RPBE//rev-vdW-DF2 gives the surface step CCCHCHCC* + O* → CCCHCCC* + OH* on the (321) face of molybdenum (remark: not checked against measurements) an energy of reaction with all species adsorbed separately of 0.89 eV.
optB88-vdW//r2SCAN+rVV10 predicts that the reaction HfCpCl3 → Hf(C5H5)Cl2* + Cl* (HfCpCl3 = trichloro(cyclopentadienyl)hafnium) at a full inhibitor layer of acetylacetone (enol) (bound by Hacac → C5H7O2* + ½ H2; 2.5 per nm²) on clean (0001) facet of Ru (1.57 nm² periodic slab model) (remark: not checked against measurements; the inhibitors move aside, over an unknown barrier) has a reaction energy to the adsorbed products, relative to the separated reactants of -0.38 eV.
r2SCAN+rVV10//rev-vdW-DF2 predicts that the dissociation step *CCCCC → *CCCC + *C on the (110) facet of NiAl terminated by both Al and Ni (remark: not checked against measurements) has an energy of reaction with all species adsorbed separately of 0.33 eV.
optB88-vdW//r2SCAN+rVV10 predicts that the reaction [C4H12NSi]* + Mo(C6H6)2 → [C4H12NSi]Mo(C6H6)* + C6H6 at a full inhibitor layer of bis(dimethylamino)dimethylsilane (bound by SiMe2(NMe2)2 + H* → SiC4H12N* + C2H7N; 2.1 per nm²) on amorphous SiO$_2$ with 4.1 OH/nm² (1.45 nm² periodic slab model) (remark: not checked against measurements; a structure isn't fully relaxed; one patch of a glass that a learned potential made; the slab has a lower form) has an energy of the separated products relative to the separated reactants of 1.81 eV.
r2SCAN+rVV10 gives the reaction SiH(NMe2)3 → SiH(NMe2)2* + NMe2* (SiH(NMe2)3 = tris(dimethylamino)silane) at a full inhibitor layer of butanethiol (bound by BuSH → C4H9* + S* + ½ H2; 2.7 per nm²) on bare W(110) (1.48 nm² cell) (remark: not checked against measurements; the inhibitors move aside, over an unknown barrier) a reaction energy to the adsorbed products, relative to the separated reactants of 0.78 eV.
rev-vdW-DF2//r2SCAN+rVV10 gives the reaction MoOCl4 → MoOCl3* + Cl* at a full inhibitor layer of butanal (bound by butanal → C4H7O* + ½ H2; 5.6 per nm²), less one molecule per cell, on clean TiN(100) surface (1.78 nm² periodic slab model) (remark: not checked against measurements; other bonds change too) a reaction energy to the adsorbed products, relative to the separated reactants of -2.40 eV.
r2SCAN+rVV10 gives the reaction N-H* + MoCl5 → N-MoCl4* + HCl at a full inhibitor layer of 2,2,6,6-tetramethyl-3,5-heptanedione (enol) (bound by Hthd + NH2* → C11H19O2* + NH3; 1.7 per nm²), less one molecule per cell, on NH$_2$/NH-terminated amorphous Si$_3$N$_4$ (4.3 NH$_2$/nm², 4.3 NH/nm²) (1.16 nm² periodic slab model) (remark: not checked against measurements; its edge-sharing tetrahedra may be unusually reactive; one patch of a glass that a learned potential made; the reference layer relaxed to a lower form; the slab has a lower form) a reaction energy to the adsorbed products, relative to the separated reactants of -1.29 eV and an energy of the separated products relative to the separated reactants of -0.22 eV.
ωB97M-V//r2SCAN+rVV10 predicts that the reaction O-H* + Hf(NMe2)4 → O-Hf(NMe2)3* + HNMe2 (Hf(NMe2)4 = tetrakis(dimethylamido)hafnium) at a full inhibitor layer of trimethoxy(propyl)silane (bound by Si(nPr)(OMe)3 + H* → SiC5H13O2* + CH4O; 2.5 per nm²) on amorphous HfO$_2$ with 6.7 OH/nm² (1.19 nm² periodic slab model) (remark: not checked against measurements; one patch of a glass that a learned potential made) has a reaction energy to the adsorbed products, relative to the separated reactants of 0.20 eV and an energy of the separated products relative to the separated reactants of 0.23 eV.